{"compound": "Cd3HgBeSTe4", "space_group": "Pm, #6", "method": "r2SCAN+SOC", "remark": "doubtful: it includes the strain energy of another functional's geometry", "alloy formation enthalpy from the R3m parent compounds Cd4BeSTe4 and Hg4BeSTe4 [meV/atom]": -3.051}